* N₂ on iridium(111) with a Me-amd precoverage of 2.5 per nm², 1.61 nm² cell, Me-amd: N,N'-dimethylacetamidinate: r2SCAN+rVV10//rev-vdW-DF2 (remark: the same calculation in rev-vdW-DF2 missed its lab check on clean surfaces) adsorption energy (negative if bound) -0.72 eV
* clean monoclinic HfO₂(001) surface, C atom (in CHO2; bonded to H and 2 O) of reacted HCOOH (split into CHO2 (on Hf) and H (on O)), surface concentration Γ = 0.95 nm⁻²: r2SCAN ΔSCF on r2SCAN+rVV10 geometries (remark: not checked against measurements; the surface is metastable, as it has a lower form; other products may be lower) initial-state part of the C 1s shift (relative to C bonded to H and 2 O in gaseous HCOOH) 1.42 eV
* amorphous In-Ga-Zn oxide (In:Ga:Zn = 2:3:1), O atom (bonded to 2 Ga; to 3 Ga without the defect; 1.53 Å from the defect) at interstitial H (charge +1; as a hydroxyl; nearest metals Ga at 2.3 Å, Ga at 2.5 Å, Ga at 2.5 Å, Ga at 2.9 Å and Zn at 3.0 Å): LAK on r2SCAN geometries (remark: such values missed their lab check; a learned potential made the glass; includes a lasting rearrangement of the glass) quadrupole coupling C_Q of ¹⁷O -4.27 MHz
* hydrolytic Si–F scission in Si(OH)₃-F by H₃O⁺ under acidic aqueous conditions, 1 M etchant, no further explicit water, associative path: r2SCAN-D4/SMD//B3LYP-D4 (remark: this method missed its lab check; the change with temperature is unreliable; with so few waters the barrier may be far off) log10 of the Eyring rate per bond in s⁻¹ (80 °C, 1 mol/L of etchant) -8.0, log10 of the Eyring rate per bond in s⁻¹ (160 °C, 1 mol/L of etchant) -5.3
* CH₃-functionalized a-SiO₂ with 4.1 Si-CH₃ sites per nm², F atom (in C4F5; bonded to C; F-C 1.30 Å) of reacted hexafluorobutadiene (split into C5H3F5 (with CH3 from the slab, with no bond to the surface) and F (on Si)), surface concentration Γ = 0.69 nm⁻²: r2SCAN ΔSCF on r2SCAN+rVV10 geometries (remark: not checked against measurements; one small patch, and a learned potential made the glass; other products may be lower) core-level F 1s binding-energy shift (relative to F bonded to C in gaseous C4F6, F-C 1.35 Å) -0.11 eV, initial-state part of the F 1s shift (relative to F bonded to C in gaseous C4F6, F-C 1.35 Å) 0.78 eV, final-state (screening) part of the F 1s shift (relative to F bonded to C in gaseous C4F6, F-C 1.35 Å) -0.89 eV
* w-AlN, Mg–Mg defect pair (Mg_Al–Mg_Al), charge 0, spin 1, about Cs symmetry, nucleus: N with 3 Al at 1.91 Å and 1 Mg at 2.29 Å, 3.2 Å from the atom with the most spin: r2SCAN on HSE06 geometries (remark: in a test radical the isotropic part was over 25% off the all-electron value) isotropic ¹⁴N hyperfine coupling a 15.8 MHz, axial ¹⁴N hyperfine coupling b (A∥ = a + 2b) 13.4 MHz
* bond-breaking step RhCl(CO)₂* → Rh(CO)₂* + Cl* on hydrogen-precovered rhodium (211), 11.2 H nm⁻², periodic surface cell of 1.07 square nanometres: harmonic transition-state theory on rev-vdW-DF2 (remark: this method missed its lab check on clean surfaces' barriers; the barrier may be too high, as the path starts above the reactants' lowest state; any barrier to entering the layer is left out; may be too fast, as any rise to the separated fragments isn't counted) log10 of the reaction probability per collision from the gas (300 °C, if the layer doesn't block it) 0.0
* Hf₀.₅Zr₀.₅O₂ in the polar orthorhombic Pca2_1 structure doped with Si at 6.25% of cation sites and containing uncompensated O vacancies at 1.56% of O sites, mechanically free, single SQS configuration Hf₁₅Zr₁₅Si₂O₆₃, uniform polarization flip, spacer layers turn polar and polar layers turn into spacers: r2SCAN+rVV10 mean travel of the anions relative to the cations 0.405 Å, effective charge of an anion over its travel -2.00 e
* CH₃O_ads → CH₃_ads + O_ads on aluminum-terminated NiAl(100): rev-vdW-DF2 (remark: not checked against measurements) reaction energy (each species adsorbed separately) -1.23 eV
* (0001) surface of β-Si₃N₄ terminated by F (6.0 nm⁻²) and NH (6.0 nm⁻²), etch step (*N)2SiF2 + FNO(g) → (*N)SiF3 + *N(NO) (FNO breaking the Si-N back bond; once the site has reacted with 1 HF; the site also has a dative bond to *NH2), lateral cell size: 1.50 nm²: r2SCAN+rVV10 (remark: charges from the smooth valence density) total Bader charge of the atoms that came from the gas (with the products adsorbed) -0.85 e
* clean anatase-TiO₂(101) slab, surface O atom (bonded to 2 Ti, and to Al of the adsorbate; 0.1 Å above the adsorbate-free surface's top heavy atom) beside intact adsorbed AlMe3, surface concentration Γ = 0.86 nm⁻²: PBEsol ΔSCF on r2SCAN+rVV10 geometries (remark: its lab check passed, but had no case like this) core-level O 1s binding energy (from the vacuum level of the adsorbate-free surface, calibrated to one measured line) 535.95 eV, core-level O 1s binding-energy shift (relative to the substrate's own line) 0.28 eV
* missing O atom near the interface of a SiO₂ film on Si(001), 0.1 Å into the Si from interface 1, total charge 0, reaction: Si-Si + HCl → Si-Cl + H-Si: RPBE (remark: one path at one site in one model; not checked against measurements) energy of the initial state relative to the neutral site alone and HCl in the gas 0.46 eV, energy of the transition state relative to the neutral site alone and HCl in the gas 1.63 eV, energy of the final state relative to the neutral site alone and HCl in the gas 1.10 eV
* transition state of the gas-phase protolysis Ru(C2H5)Cp(CO)2 + PH3 → Ru(C2H5)(PH2)(CO)2 + CpH, via the spin-singlet route: ωB97X-D3(BJ) magnitude of the imaginary frequency 1145 cm-1, total Hirshfeld charge on the first reactant's atoms -0.02 e
* reaction Ru(MeCp)2* → Ru(MeCp)* + (MeCp)* on Ru(0001) precovered with 7.5 CO per nm², periodic surface cell of 1.59 square nanometres: rev-vdW-DF2 (remark: this method missed its lab check on clean surfaces' barriers; any barrier to entering the layer is left out) energy of the transition state relative to the gas-phase reactant -0.28 eV
* F dopant at the O site of amorphous Ga-Zn-O with cation ratio Ga:Zn = 5:1, at an O site with original Ga–O bond lengths of 1.85, 1.85 and 1.89 Å: HSE06 (relaxed in HSE06) (remark: a learned potential made the glass; not checked against measurements; one site in one model; it settled at another place or with other bonds) Fermi level, counted upwards from the conduction band minimum, at which the ion takes two electrons and parts into a neutral O vacancy and a distant ion (charge +1) -0.22 eV
* Ge(100)-p(2×2) (clean, buckled dimers), Ti atom (bonded to 4 N, and to Ge of the surface) of intact adsorbed Ti(NMe2)4, surface concentration Γ = 0.78 nm⁻²: HSE06 ΔSCF on r2SCAN+rVV10 geometries (remark: its lab check passed, but had no case like this; its calibration, in a metal, may not carry over; less sure, as electrons probably drifted into a level that the hole pulls down; less sure for a transition metal in a compound) core-level Ti 2p3/2 binding energy (from the vacuum level of the adsorbate-free surface, calibrated to one measured line) 460.44 eV
* free-standing θ-Al₂O₃(001) slab (C2/m) with 6 cation layers, Miller indices referred to a 11.8 × 2.9 × 5.6 Å cell, 2×1 surface cell, 2 HF adsorbed per 34 Å² cell on each surface: one-shot HSE06 on r2SCAN+rVV10 orbitals and geometries (remark: not checked against measurements; sensitive to the arrangement of H) change in ionisation energy from the bare film (from the bulk band edge, mean of both faces) -1.91 eV
* Al3Ir (P63/mmc), free-standing 1.2 nm thick (10-10) film, 10 atomic layers, both faces Al-terminated, 300 K, current along [0001]: PBEsol on rescaled r2SCAN geometries (remark: not checked against measurements; partly reconstructed from the ideal cut) ballistic conductance per width 2.70 G₀/nm, ballistic conductance per cross-sectional area 0.174 ×10¹⁵ S/m², ratio to the bulk's ballistic conductance per area 0.444, ratio to the bulk's conductivity (at the same constant relaxation time) 0.230
* α-GaN, F–Mg defect pair (F_N–Mg_Ga), lowest formation energy configuration for each q: DD-r2SCAN (remark: not checked against measurements) lowest principal value of the elastic dipole (positive if it expands the crystal) (charge +1, Fermi level at the valence band top) 6.3 eV, middle principal value of the elastic dipole (positive if it expands the crystal) (charge +1, Fermi level at the valence band top) 9.7 eV, highest principal value of the elastic dipole (positive if it expands the crystal) (charge +1, Fermi level at the valence band top) 11.0 eV
* vacant Ga site near the interface of pseudomorphic Al₀.₂₅Ga₀.₇₅N on GaN(0001), 3.6-Å depth in GaN relative to interface 1, (0001) (Ga-polar) GaN face adjoining Al₀.₂₅Ga₀.₇₅N, bonded to 4 N atoms: HISS (remark: one site in one model; the same calculation in HSE06 missed its lab check) effective correlation energy U (charge -1) 0.50 eV, effective correlation energy U (charge -2) 0.42 eV
* beta-Ga2O3 (C2/m), Ca on Ga's site next to Hf on Ga's site, charge +1, spin 1/2, on the Ga site with 6 O at a mean 2.00 Å and the Ga site with 6 O at a mean 2.00 Å, about C1 symmetry, nucleus: Ga with 6 O at 1.94 to 2.08 Å, 4.35 Å from the atom with the most spin: HSE06 (remark: the isotropic part lacks core polarization) isotropic ⁶⁹Ga hyperfine coupling a -9.55 MHz, axial ⁶⁹Ga hyperfine coupling b (A∥ = a + 2b) 0.79 MHz
* reaction cyclo[C(CH3)(NCH3)N(CH3)SiH2]* → SiH2N(C(CH3)(NCH3))(CH3)* on Ni/Si-terminated NiSi(010) (axes b < a < c): harmonic transition-state theory on r2SCAN+rVV10//rev-vdW-DF2 (remark: the same calculation in rev-vdW-DF2 missed its lab check on barriers; a bond is so stretched that an adsorbate may be little more than its pieces; the barrier may be far too high, as the path may not begin at the reactant's lowest pose; the path may not begin at the reactant's pose) log10 of the forward rate constant in s⁻¹ (200 °C) 9.4, log10 of the forward rate constant in s⁻¹ (300 °C) 10.1, log10 of the forward rate constant in s⁻¹ (400 °C) 10.6
* the aqueous cleavage of the Si-Ge bond of Si(OH)3-Ge(SiH3)3 (a cluster model of SiGe) by OH⁻, 3 further explicit waters, etchant at 1 mol/L, associative path: ωB97M-V/C-PCM//B3LYP-D4 (remark: this method missed its lab check; in ωB97M-V/SMD it lies below a neighboring minimum, so is no barrier from that side) Gibbs energy of the second transition state relative to the separated reactants (Si-Ge breaks, 25 °C) -11.1 kJ/mol
* NiSi2 (Fm-3m), Sb migration by the vacancy mechanism, on Si's site, paired with a vacancy of Si: RPBE on r2SCAN geometries (remark: the same calculation in r2SCAN missed its lab check; an upper bound) activation energy of diffusion at a fixed vacancy concentration 0.68 eV
* monoclinic ZrO2 (P21/c), Si on Zr's site next to a vacancy of Zr, charge -4, C1 symmetry, local vibrational mode: the highest of 3, mainly a stretch of O-Si: r²SCAN (remark: its lab check passed, but had no case like this) isotope shift of the harmonic wavenumber (³⁰Si in place of ²⁸Si at the defect's Si) -13.3 cm-1, isotope shift of the harmonic wavenumber (¹⁸O in place of ¹⁶O at an O 1.58 Å from the defect's Si) -22.6 cm-1
* the reaction Co(Me-amd)* → Co* + Me-amd* on Co(0001), Me-amd: N,N'-dimethylacetamidinate: rev-vdW-DF2 (remark: this method missed its lab check; the saddle has no imaginary mode on a rigid slab) activation barrier from the adsorbed reactant 0.22 eV
* the gas-phase dissociation TeCl(NEt2) → Te(NEt2) + Cl: r2SCAN-D4//ωB97X-D3(BJ) (remark: not checked against measurements) bond dissociation energy at 0 K 2.72 eV
* Cu (Fm-3m), interstitial Br, under 1 bar each of HBr and H2, if no compound forms: r2SCAN+rVV10 on rescaled r2SCAN geometries (remark: not checked against measurements; the small cell strains the interstitial, raising its energy) log10 of the solubility in Br atoms per host atom (100 °C) -87.4, log10 of the solubility in Br atoms per host atom (400 °C) -50.1, log10 of the solubility in Br atoms per host atom (800 °C) -32.6
* O vacancy near the o-HfO₂(100)/a-SiO₂ interface, 1.8 Å into the orthorhombic HfO2 from interface 1, total charge 0, reaction: the O vacancy + H2 → 2 H on its cations: RPBE (remark: one path at one site in one model; an end point may not be fully relaxed; more than one step, with one saddle converged; not checked against measurements) energy of the transition state relative to the neutral site alone and H2 in the gas 0.86 eV
* ordered Hf₀.₅Zr₀.₅O₂ (Pc), F–Sc defect pair (F_O–Sc_Hf), polar orthorhombic, layer-by-layer Hf/Zr ordering on (001), defect charge -2, O site (nearest neighbors: 2 Zr at 2.04–2.16 Å, 1 Hf at 2.13 Å): r²SCAN Bader charge of Hf (one atom 5.3 Å from the defect's centre) 2.62 e, Bader charge of O (one atom 5.8 Å from the defect's centre) -1.35 e, Bader charge of Hf (one atom 6.1 Å from the defect's centre) 2.40 e
* Bi substituted at the Hf position in non-crystalline Hf₄₁Si₁₁N₄₈, mean of the per-site values: r²SCAN (remark: not checked against measurements; a learned potential made the glass; other atoms move most in some hops; sites were chosen for an easy hop of the host's atom) barrier to hop into a neighbouring Hf vacancy 0.80 eV
* amorphous ternary oxide containing indium and zinc in a mole ratio of 2 to 1, In atom (bonded to 5 O; 2.68 Å from the defect) at an O vacancy holding one H (charge +1; as H on metal; the missing O was bonded to 3 In and 1 Zn; nearest metals In at 2.0 Å, Zn at 2.2 Å, In at 2.2 Å, In at 2.7 Å and Zn at 3.3 Å): r²SCAN (remark: such values missed their lab check, which had only other elements; a learned potential made the glass) quadrupole coupling C_Q of ¹¹⁵In 136 MHz, field-gradient asymmetry η 0.83